First-principles data

| Formula | Space group | Case | Functional | Result |
|---|---|---|---|---|
| Ir₂Cr | Cmcm | - | HSE12 | computed E_gap 0.0 eV |
| NbTaPtTe₆ | Cm | - | r2SCAN+rVV10 | theoretical density 8.318 g/cc; average distance from each atom to its closest neighbor 2.713 Å; unit-cell edge length a 13.72 Å; unit-cell parameter b 3.586 Å; c-axis length 11.27 Å; angle β between the conventional lattice vectors a and c 117.3 degrees |
| Al₅NP₃As | Imm2 | - | rMS-RPBEl | volume per atom 19 Å3/atom |
| Ti₃C₂Si | P6₃/mmc | Ti-site La (LaTi) (6-fold site), dopant: La, 16.7% | HSE06 | density of states within about 0.4 eV of the Fermi energy 0.204 states/eV per atom |